First-principles data

Q: What does PET-OMat-S (machine-learned potential) give for chalcopyrite MgSiN2 (+4.5% strain along the [110] axis, no transverse cell relaxation)?
A: The energy relative to the unstrained cell is 19.89 meV/atom and the uniaxial stress, positive in tension is 12.61 GPa.

Q: What does DFT-LDA give for Mg2Zn3Te5 in I-4m2 (-0.75% uniaxial strain along [110])?
A: The energy relative to the unstrained cell is 0.157 meV/atom and the uniaxial stress, positive in tension is -0.224 GPa.

Q: What does DFT (PBEsol) give for PbSnSSe in R-3m (-3% biaxial strain parallel to (0001), zero out-of-plane strain)?
A: The energy relative to the unstrained cell is 19.67 meV/atom and the mean in-plane stress, positive in tension is -4.304 GPa.

Task: estimate the BEEF-vdW result for stannite Ag2ZnSnS4 ((001) biaxial strain, ε = +1.5%).
Answer: energy relative to the unstrained cell 1.653 meV/atom and mean in-plane stress, positive in tension 0.759 GPa

Task: estimate the non-SCC DFTB (tight binding) result for α-cristobalite SiO2 ((110) biaxial strain, ε = -1%).
Answer: energy relative to the unstrained cell 0.361 meV/atom and mean in-plane stress, positive in tension -0.425 GPa

Task: estimate the DFT (PBEsol) result for Ga3AlP4 in P-4m2 (+1.5% biaxial strain in the (001) plane).
Answer: energy relative to the unstrained cell 3.519 meV/atom and mean in-plane stress, positive in tension 1.961 GPa

Task: estimate the DFT (PBEsol) result for PbTe in P63/mmc (+1.6% uniaxial strain along [11-20], other dimensions held).
Answer: energy relative to the unstrained cell 1.502 meV/atom and uniaxial stress, positive in tension 0.876 GPa

Q: What does r2SCAN meta-GGA give for ordered BaSe0.25S0.5Te0.25 in Pmmm (+1.5% strain along the [001] axis, no transverse cell relaxation)?
A: The energy relative to the unstrained cell is 1.699 meV/atom and the uniaxial stress, positive in tension is 0.971 GPa.

Task: estimate the r2SCAN meta-GGA result for Si3Ge2Sn in I-4m2 (+2.4% strain along the [001] axis, no transverse cell relaxation).
Answer: energy relative to the unstrained cell 5.162 meV/atom and uniaxial stress, positive in tension 3.091 GPa

Task: estimate the r2SCAN meta-GGA result for the tantalum iridium silicide TaIrSi in F-43m (-4.5% strain along the [111] axis, no transverse cell relaxation).
Answer: energy relative to the unstrained cell 45.76 meV/atom and uniaxial stress, positive in tension -19.48 GPa

Task: estimate the DFT (PBEsol) result for ordered In0.6Ga0.4P0.4Sb0.6 in C2 ((010) biaxial strain, ε = +1.6%).
Answer: energy relative to the unstrained cell 3.436 meV/atom and mean in-plane stress, positive in tension 1.172 GPa

Task: estimate the DFT-LDA result for ordered Zr0.5Ti0.5S2 in P-3m1 ((0001) biaxial strain, ε = -2.25%).
Answer: energy relative to the unstrained cell 11.80 meV/atom and mean in-plane stress, positive in tension -4.176 GPa